DFT results

U2In3Sn3 (space group Pmmm) by r²SCAN => In–In nearest-neighbor distance 3.23 Å, first-neighbor distance r(U–Sn) 3.24 Å, first-neighbor distance r(In–Sn) 3.27 Å